Crystal	Space group	Case	Method	Remark	Result
amorphous InGaZnO4 with a surface OH density of 6.9 nm⁻²	-	band of the Al-O stretch of O bonded to Al and two Zn (mixed with the skeletal bend at Zn bonded to four O; one mode per cell) at the reacting site before the step O-AlCl2* + H2O → O-AlCl(OH)* + HCl (earlier: AlCl3 monomer binds at O-H and loses Cl as HCl), 1.2 nm² cell	DFT (PBEsol)	such values missed their lab check in r2SCAN+rVV10; one small patch, and a learned potential made the glass	harmonic frequency 816 cm-1
beta-gallia	C2/m, No. 12	Ca on the Ga site, charge 0, spin 1/2, on the Ga site with 6 O at a mean 2.00 Å, about C1 symmetry, nucleus: Ga with 4 O at 1.81 to 1.91 Å, 1.91 Å from the atom with the most spin	DD-PBE0 on HSE06 geometries	-	e²qQ/h for ⁶⁹Ga 37.5 MHz; net unpaired spin inside the atomic Voronoi polyhedron -0.005 electrons
pristine anatase TiO2(101)	-	Al atom (in CH3Al; bonded to C, and to 3 O of the surface) of the adsorbed product of the step AlMe2* → AlMe* + Me* (earlier: AlMe3 monomer dissociates at its bond to Me), coverage 0.86 per nm²	HSE06 ΔSCF on r²SCAN+rVV10 geometries	not checked against measurements; the product may have lower forms	Al 2p3/2 XPS binding energy relative to that of Al with 3 C neighbours in trimethylaluminium vapour -0.07 eV
one Sn adatom at the A step of Hf(0001), the step with a square microfacet	-	-	transition-state theory on RPBE with PBEsol's prefactor	the same calculation in r2SCAN+rVV10 missed its lab check on barriers; the slab's magnetism may be an artefact; the prefactor is assumed, and may be tenfold off	rate constant k(25 °C) per path for descent of the step by the exchange mechanism 130000 s⁻¹; rate constant k(100 °C) per path for descent of the step by the exchange mechanism 3.5e+06 s⁻¹; rate constant k(250 °C) per path for descent of the step by the exchange mechanism 1.5e+08 s⁻¹; rate constant k(400 °C) per path for descent of the step by the exchange mechanism 1.2e+09 s⁻¹
wurtzite GaN	P63mc	Li on Ga's site next to interstitial F, net spin 0 μB at charge -1 and 1 μB at charge -2	DD-r²SCAN	a lower electronic state was found; one vibration describes it poorly; such values missed their lab check	Huang–Rhys factor S for relaxation in charge state -1 from the geometry of charge state -2 72; 1D effective phonon energy ħΩ, charge -1, -1/-2 CCD 27 meV; 1D effective phonon energy ħΩ, charge -2, -1/-2 CCD 37 meV
amorphous InGaO_x (In/Ga = 1/5)	-	O atom (bonded to 3 Ga; 2.80 Å from the defect) at an O vacancy holding one H (charge -1; as H on metal; the missing O was bonded to 1 In and 2 Ga; nearest metals Ga at 1.4 Å, Ga at 1.6 Å, In at 2.4 Å, Ga at 2.9 Å and Ga at 3.4 Å)	r2SCAN meta-GGA	such values missed their lab check; a learned potential made the glass; metals trap two of the electrons, and in HSE06 such forms are almost never as stable as charge +1	¹⁷O QCC (C_Q) 5.62 MHz; quadrupolar asymmetry parameter ηQ 0.25
amorphous indium gallium zinc oxide with an atomic ratio of In:Ga:Zn = 2:1:2	-	In atom (bonded to 5 O at 2.06 to 2.23 Å), defect-free, quenched sample 5	r²SCAN with semicore states	such values missed their lab check, which had only other elements; a learned potential made the glass	QCC C_Q for In-115 305 MHz
SiH3SiH2 adsorbed on Mo(321) precovered with 1.8 acac per nm²	-	1.67 nm² cell, acac: acetylacetonate	rev-vdW-DF2	this method missed its lab check on clean surfaces; an adsorbate has partly split; an adsorbed state may be short-lived; the layer has a lower arrangement that the search missed	E_f (vs. SiH4(g), H2(g)) -2.41 eV